First-principles data

formula, symmetry, functional, remark, magnetic moment [μB/atom]
CaNb₂O₄, Pnma, r2SCAN, -, 0.00
YCr₇Sn₈TaAs₇O₄₈, Cmm2, r²SCAN+U, the magnetic order is undecided, 0.04
Mg₇Be₁₆N₁₅, C2/m, SCAN, -, 0.00
NaAuIn₃Sn, Cmcm, r2SCAN, -, 0.00
SiSe₂ (silicon diselenide), P2₁/c, r²SCAN+D4, -, 0.00
Ca₂Ir₃Ge₅, Ibam, r2SCAN, -, 0.00
Cs₂CoF₆ (cesium hexafluorocobaltate(IV)), Fm3̄m, r²SCAN+U, the magnetic order is undecided, 0.11
KCu₃Ni₃Sc(P₂O₇)₄, P2, r²SCAN+U, the magnetic order is undecided, 0.07
Be₂₆PdS₂₇, F4̄3m, r2SCAN, the magnetic order is undecided, 0.04
ScInSi2Se6, R3, r²SCAN+rVV10, -, 0.00
Gd₇Cu₁₆TaO₃₂, P1, r²SCAN+U, -, 0.00
Cu₅Mo₄O₁₂, C2/m, r2SCAN, the magnetic order is undecided, 0.14
Ti₃WSb₂O₁₂, R3̄c, HSE06, -, 0.00
NaO₂ (sodium superoxide), Pnma, r2SCAN, -, 0.00
CsIrO₃, P6₃/mmc, r2SCAN, -, 0.00
Pr₃AsO₆, P2₁, r2SCAN, 4f moments left out, 0.00